First-principles data

When a threefold-coordinated Ga atom with one dangling bond and three As neighbours, near the interface between Al2O3 and In0.5Ga0.5As(110) (distance into In0.5Ga0.5As from interface 1: 1.1 Å (upper (110) face of In0.5Ga0.5As, Al2O3 overlayer)) is calculated with TASK (remark: one site in one model; shallow levels aren't counted), the stable charge across the gap of In0.5Ga0.5As is 1 e.